Calculated properties

compound, system, functional, remark, result
low-density non-crystalline InGaZnO4 (mass density 5.53 g/cm³), "Ga atom (bonded to 5 O at 1.82 to 2.13 Å), non-defective cell, melt-quench realization 6", r2SCAN, "such values missed their lab check; a learned potential made the glass; the sign means little, as η is near 1", ⁷¹Ga quadrupolar coupling constant C_Q -21.0 MHz; quadrupolar asymmetry 0.95
amorphous Ga2O3, "Ga atom (bonded to 6 O; to 5 O without the defect; 3.71 Å from the defect) at an O vacancy holding one H (charge +1; as H on metal; the missing O was bonded to 3 Ga; nearest metals Ga at 1.9 Å, Ga at 2.2 Å, Ga at 2.3 Å, Ga at 3.3 Å and Ga at 3.7 Å)", HSE06 on r²SCAN geometries, such values missed their lab check; a learned potential made the glass, ⁷¹Ga quadrupolar coupling constant C_Q 13.6 MHz